Simulation summary

According to DFT (PBEsol), KO3Br (P21/m) (on the lattice of KO3Cl) has a min. optical phonon freq. at Γ (imag. as negative) of 45.95 1/cm, a ⟨ε_∞⟩ of 2.709 and a mean long-wavelength refractive index of 1.646. When unstrained KO3Br (trigonal, R3m) is measured, the refractive index is 1.599 (at 589 nm, along c).